DFT results

Within r²SCAN, YMg9Zn3 (space group C2/m) is found to have an electrons per atom (filled shells, Y 4d) of 2.9, a band centre from the Fermi level (filled shells, Y 4d) of -1.30 eV, an electrons per atom (filled shells, Zn 3d) of 10 and a band centre from the Fermi level (filled shells, Zn 3d) of -7.56 eV.

CuC6O4N8H4 (space group P-1) was studied in r2SCAN+rVV10, where its electrons per atom (filled shells, N 2p) equals 3.0, its band centre from the valence band top (filled shells, N 2p) equals -4.54 eV, its electrons per atom (filled shells, H 1s) equals 0.7 and its band centre from the valence band top (filled shells, H 1s) equals -6.17 eV.